First-principles data

According to hybrid DFT (HSE06), a Si interstitial in ordered Mg0.125Zn0.875Se [F-43m] (chemically ordered alloy) (remark: the guest may have taken a host atom's site) has a distance from the Si atom to its nearest neighbour, Se (charge +4) of 2.28 Å.